ordered Zn0.5Cd0.5Te in #156
functional: r2SCAN+rVV10
remark: without LO-TO splitting
ω_max(Γ): 204 1/cm

HfPtZn2 in #225
functional: PBEsol
D(E) averaged from about 0.2 eV below to about 0.2 eV above EF: 0.371 states/eV per atom
mean magnitude of the group velocity on the Fermi surface: 4.203 10⁵ m/s
shear modulus (VRH average): 44.76 GPa
isotropic Young's modulus in the Voigt–Reuss–Hill (VRH) scheme: 123.4 GPa
intraband plasma frequency ωp (isotropic average): 3.734 eV
directionally averaged resistivity–mean free path product: 18.90 10⁻¹⁶ Ω m²

Co2GaGe in Fm-3m, +4.5% biaxial strain in the (001) plane
functional: PBEsol+DMFT
largest lasting magnetic moment of any d shell in the paramagnetic regime: 0.327 Bohr magnetons
max. d-shell μ_inst: 1.396 Bohr magnetons
quasiparticle mass enhancement 1/Z: 1.638

manganese distannide in #140
functional: rev-vdW-DF2
magnetization M: 0.67 μ_B/atom

CuHfInPd in #216, +3% equibiaxial strain in (110)
functional: r2SCAN
lowest zone-center optical phonon frequency (negative if imaginary): 81.25 1/cm

CaMgPtGe2 in I-4m2
functional: WC
D(E) averaged from about 0.2 eV below to about 0.2 eV above EF: 0.301 states/eV per atom

Br4CoF4Ni3 in #8
functional: HISS
remark: not the ground state; doubtful: it includes the strain energy of another functional's geometry
mixing energy relative to CoFBr and NiFBr in the P21/m structure: 0.548 meV/atom

Bi2F8Mg in #12
functional: r2SCAN
mean atomic volume: 14.3 A^3/atom

MgO4SnZn2 in #25
functional: B1WC
calculated E_gap: 2.20 eV

AgCu3Ir in #8, +2.4% equibiaxial strain in (001)
functional: HSE12s
D(E) averaged from about 0.2 eV below to about 0.2 eV above EF: 0.436 states/eV per atom
E(ε) − E(0): 14.30 meV/atom
mean biaxial stress (tension positive): 6.392 GPa

Ge2S3SbScSe2 in #8
functional: HSE12+SOC
CBM effective mass: 0.39 m₀

WRuIrCo in Pmmm
functional: mBEEF
ΔEf: -0.15 eV atom⁻¹